Compound  Case  Method  Remark  Lower limit of log10 of the uptake rate on bare Si over that on dried SiO2 (400 °C)  Lower limit of log10 of the uptake rate on bare Si over that on dried SiO2 (500 °C)  Lower limit of log10 of the uptake rate on bare Si over that on dried SiO2 (600 °C)  Upper limit of log10 of the uptake rate on bare Si over that on dried SiO2 (400 °C)  Upper limit of log10 of the uptake rate on bare Si over that on dried SiO2 (500 °C)  Upper limit of log10 of the uptake rate on bare Si over that on dried SiO2 (600 °C)
bare Si(100), with buckled dimers (p(2×2)) versus dried amorphous SiO2, with strained, exposed Si and 1.4 free OH per nm²  initial uptake of GeCl4 with no inhibitor, p_precursor = 10 Pa  transition-state theory on HSE06-D3(BJ)//r2SCAN+rVV10 (no better than guessing on published processes)  r2SCAN+rVV10 missed its lab check on sticking probabilities; first steps on ideal surfaces, not a film's selectivity; one patch of a glass that a learned potential made; the limits are for a further step that takes 1 s or no time; the slab has a lower form; this approach missed its lab check on selectivity; uptake on bare Si may be too low  3.8  3.5  3.2  6.9  6.8  6.2